Computed values

| Compound | Space group | System | Functional | Remark | Result | measured |
|---|---|---|---|---|---|---|
| Bi₂Pt₂Rb₃CsSb₂ | Amm2 | superlattice with a 1 + 1 repeat | r2SCAN | doubtful | hole mass (harmonic mean over directions) 1.219 m_e | - |
| GdInO3 | P-3m1 | 2 + 2 superlattice | PBEsol+SOC | doubtful | hole mass (harmonic mean over directions) 0.807 m_e | - |
| Mg₄Ca₂Se₃S₃ | P2/c | superlattice with a 2 + 2 repeat | PBEsol | - | hole mass (harmonic mean over directions) 0.449 m_e | - |
| CuLiLa₂Sr₂S₂Te₄ | Amm2 | superlattice with a 1 + 1 repeat | r2SCAN | - | hole mass (harmonic mean over directions) 0.720 m_e | - |
| SnAuAgO₂ | C2/c | - | r2SCAN | doubtful | hole mass (harmonic mean over directions) 0.461 m_e | - |
| cubic LaAlO3 | Pm-3m | - | TASK | doubtful | hole mass (harmonic mean over directions) 0.908 m_e | - |
| Cu₂NaKTeSe | P3̄m1 | superlattice with a 2 + 2 repeat | TASK | - | hole mass (harmonic mean over directions) 0.259 m_e | - |
| GaAl₂InAsPSb₂ | P1 | superlattice with a 1 + 1 repeat | EV93 | - | hole mass (harmonic mean over directions) 0.199 m_e | - |
| WMoBa₂O₈ | P2/c | superlattice with a 2 + 2 repeat | r2SCAN | doubtful | hole mass (harmonic mean over directions) 3.166 m_e | - |
| Hg₄Mg₂S₄TeSe | Cm | - | r2SCAN | - | hole mass (harmonic mean over directions) 0.235 m_e | - |
| Ag₂CaSrAs₂ | P3̄m1 | - | HSEsol | - | hole mass (harmonic mean over directions) 0.066 m_e | - |
| In₂BrCl | Pmmm | superlattice with a 3 + 3 repeat | HSE06 | doubtful | hole mass (harmonic mean over directions) 0.327 m_e | - |
| SnHfZn₂O₆ | R3 | superlattice with a 1 + 1 repeat | r2SCAN | doubtful | hole mass (harmonic mean over directions) 3.522 m_e | - |
| In₂SeS | P2/m | superlattice with a 1 + 1 repeat | PBEsol | doubtful: it relaxed to a cell whose proportions differ from the given one's by over 8% | hole mass (harmonic mean over directions) 0.288 m_e; highest zone-centre vibration of the computed cell 299.5 cm⁻¹; median energy of the optical transitions 3.273 eV | - |
| SnIrSe | P2₁/c | - | PBEsol | - | hole mass (harmonic mean over directions) 0.321 m_e | - |
| InAlGa₂Se₂S₂ | P3m1 | superlattice with a 1 + 1 repeat | MGGAC | - | hole mass (harmonic mean over directions) 0.635 m_e | - |
| Fr2PtH2 | I4/mmm | - | PBEsol | doubtful | hole mass (harmonic mean over directions) 0.958 m_e | - |
| Pt₂Rb₃CsSb₄ | Amm2 | - | r2SCAN | doubtful | hole mass (harmonic mean over directions) 0.666 m_e | - |
| USbAsO₆ | Cm | superlattice with a 1 + 1 repeat | rVV10 | - | hole mass (harmonic mean over directions) 1.239 m_e; highest zone-centre vibration of the computed cell 773.4 cm⁻¹ | - |
| B₂AsP | P4̄m2 | superlattice with a 4 + 4 repeat | PBEsol | - | hole mass (harmonic mean over directions) 0.274 m_e; median energy of the optical transitions 5.743 eV | - |
| AgPN₂ | I4̄2d | - | TASK | - | hole mass (harmonic mean over directions) 1.190 m_e | - |
| IrNbSi | F4̄3m | - | r2SCAN | doubtful | hole mass (harmonic mean over directions) 0.675 m_e | - |
| AuAgK₂Rb₂P₂ | Pm | superlattice with a 2 + 2 repeat | HSE06 | doubtful | hole mass (harmonic mean over directions) 4.553 m_e | - |
| MgSnO3 | Cmcm | - | r2SCAN | doubtful | hole mass (harmonic mean over directions) 2.163 m_e | - |
| BiSeI (bismuth selenoiodide) | P6₃mc | - | r2SCAN+D3(BJ) | - | hole mass (harmonic mean over directions) 1.134 m_e; shear modulus (Hill average) 11.47 GPa; Young's modulus (Hill average) 29.20 GPa; elastic constant C11 53.23 GPa; elastic constant C12 19.86 GPa; elastic constant C13 10.07 GPa | - |
| InBr (indium(I) bromide) | Fm3̄m | - | HSE06 | - | hole mass (harmonic mean over directions) 0.310 m_e | - |
| ScLuH₂Br₄ | P6̄m2 | superlattice with a 1 + 1 repeat | vdW-DF-C09 | - | hole mass (harmonic mean over directions) 1.302 m_e | - |
| GaP (gallium phosphide) | P4₂/mnm | - | r2SCAN | - | hole mass (harmonic mean over directions) 0.324 m_e | GaP (sphalerite, F-43m): hole mass = 0.67 m_e |
| SnSeS | P3m1 | superlattice with a 4 + 4 repeat | r2SCAN+D3(BJ) | - | hole mass (harmonic mean over directions) 0.574 m_e | - |
| Pb₂RuFeNb₂Li₂ | P4̄m2 | superlattice with a 1 + 1 repeat | BEEF-vdW | - | hole mass (harmonic mean over directions) 1.014 m_e | - |
| InGaP2 | P-421m | 2 + 2 superlattice | PBEsol | - | hole mass (harmonic mean over directions) 0.458 m_e | - |
| MgCaGeSiN₄ | I4̄ | superlattice with a 1 + 1 repeat | WC | - | hole mass (harmonic mean over directions) 1.323 m_e | - |